Crystal & Space group & System & Theory & Remark & Surface energy [J/m2] \\
\hline
SrCo2Ga2 & I4/mmm & (100) surface, 8.3 Å film & SevenNet-0 (machine-learned potential) & - & 0.96 \\
F8NiPd2(100) & C2/m & 13.4 Å film & HSE06 & not the ground state; doubtful: it includes the strain energy of another functional's geometry & 0.70 \\
Ti2TaGe2 & P4/mbm & (100) surface, 10.2 Å film & PET-OMAD-S (machine-learned potential) & - & 2.39 \\
FeLaP2Ru(100) & I-4m2 & 9.8 Å film & PBEsol & - & 1.89 \\